DFT results

HSE06-D3//r²SCAN+rVV10 gives pyrrolidine adsorbed on α-cristobalite SiO2(101) with 4.9 single silanols per nm² (molecular adsorbate, areal density 0.61 nm⁻²) (remark: the same calculation in r2SCAN+rVV10 missed its lab check) an E_ads (negative for stable adsorption) of -0.99 eV. HSE06 + Boltzmann transport with a constant mean free path gives ReBe2 [P63/mmc] (r2SCAN structure) (remark: the same calculation in r2SCAN missed its lab check) a n_H(295 K) from the magnitude of the mean Hall coefficient of 10.0 ×10²² cm⁻³ and a Hall mobility at 295 K normalized to a 1 nm mean free path of 0.657 cm² V⁻¹ s⁻¹.